## tantalum-doped WS<sub>2</sub> with a dopant concentration of 10^20 cm⁻³, grown at 900 °C and anion share 0.8
HSE06 defect energies in mass action results
remark: an upper limit
log₁₀ of the charge carried by compensating defects in e per cm³: 12

## cubic PbCdLi<sub>2</sub> (F-43m, #216), (100) surface plane
r²SCAN results
surface energy γ: 0.53 J m⁻²

## tetragonal Co<sub>5</sub>Si<sub>2</sub>B (I4/mcm, #140)
r²SCAN results
net magnetization: 0.65 μB/atom

## HO–Si–O–Si–H dimers
GGA-PBE results
E<sub>strain</sub> + E<sub>steric</sub>: -0.09 eV per dimer